Calculated properties

At the DFT (PBEsol) level, cubic cesium silver antimony bromide (remark: without LO-TO splitting) shows a highest-frequency Γ mode without LO–TO splitting of 173 1/cm.